DFT results

Compound & Symmetry & System & Theory & Remark & Net spin on all the Hf atoms [electrons] & Net spin on all the N atoms [electrons] & Net spin on all the O atoms [electrons] & Net spin on all the S atoms [electrons] \\
\hline
monoclinic hafnium oxide & P2$_1$/c, monoclinic & sulfur–nitrogen complex (SO–NO), S = 1/2 center of charge 0 and roughly C1 symmetry, on one O site coordinated by 4 Hf at 2.20 Å on average and another by 3 Hf at 2.08 Å on average & PBEsol on HSE06 geometries & this charge is never the stable one & 0.07 & 0.39 & 0.17 & 0.37 \\